Calculated properties

We ran PBEsol on In_Si (site 4 of 4) in Ir2PtPdSi4 (iridium platinum palladium silicide) in Pm (In doping level: 6.25%) and found that its DOS near EF (about ±0.4 eV) is 0.179 states/eV per atom. We ran LDA on Ni substituting for Fe (next to 4 Fe and 4 Mn) in Mn3Fe3Co2 in P-4m2 (16.7% Ni) and found that its DOS near EF (about ±0.4 eV) is 1.420 states/eV per atom, its spin polarization around the Fermi energy is 7.58 %, its total magnetization of the cell is 28.29 μB and its largest local magnetic moment (spin contribution) is 2.407 μB. When Sr2PtAgAs2 in P-6m2 is calculated with PBE (remark: doubtful), the DOS near EF (about ±0.4 eV) is 0.351 states/eV per atom. When InLiN4NbTa in F222 is calculated with r2SCAN, the DOS near EF (about ±0.4 eV) is 0.277 states/eV per atom. When PtPdSi2 (platinum palladium silicide) in Pmn21 (biaxially strained by +1.6% in the ordered crystal's own (001) plane) is calculated with PBE, the DOS near EF (about ±0.4 eV) is 0.257 states/eV per atom. We ran WC on C3N3Nb2Ti4 in Pm and found that its DOS near EF (about ±0.4 eV) is 0.334 states/eV per atom. We ran PBEsol on AgCo3In4Ni3Pd in Pm and found that its DOS near EF (about ±0.4 eV) is 0.996 states/eV per atom, its spin polarization around the Fermi energy is -40.46 % and its largest local magnetic moment (spin contribution) is 1.486 μB. When CNNbTi in P-6m2 is calculated with PBEsol, the DOS near EF (about ±0.4 eV) is 0.476 states/eV per atom. When N_i⁰ in θ-NTa (36 atoms per supercell) is calculated with PBEsol, the DOS near EF (about ±0.4 eV) is 0.108 states/eV per atom. When a neutral Sn interstitial in SnSi3 in R-3m (32-atom cell) is calculated with AM05, the DOS near EF (about ±0.4 eV) is 0.167 states/eV per atom. We ran PBEsol on Ti4Si3Ge in Fmmm and found that its DOS near EF (about ±0.4 eV) is 0.612 states/eV per atom. When P substituting for C in Ti2C in C2/m (1 in 12) is calculated with PBE, the DOS near EF (about ±0.4 eV) is 0.670 states/eV per atom.